ordered Mg0.5Hg0.5Te (P-4m2), on the lattice of CdHgTe2 by DFT-HSE06 => calculated band gap Eg 1.32 eV
tantalum pentoxide (Pmmn), +3% biaxial strain in the (001) plane by DFT-PBEsol => calculated band gap Eg 2.10 eV; vs experiment: unstrained Ta2O5 (phase not stated): band gap = 4.0 eV (approximate)